DFT results

crystal	case	functional	remark	nuclear quadrupole coupling constant C_Q of ⁷¹Ga [MHz]
InGaZnO4 in a low-density amorphous state at 4.75 g/cm³	Ga atom (bonded to 4 O; 2.79 Å from the defect) at an O vacancy holding one H (charge +1; as H on metal; the missing O was bonded to 1 In and 2 Ga; nearest metals In at 2.0 Å, Ga at 2.7 Å, Ga at 2.9 Å, Zn at 3.2 Å and Zn at 3.3 Å)	HSE06 on r²SCAN geometries	such values missed their lab check; a learned potential made the glass; includes a lasting rearrangement of the glass	31.9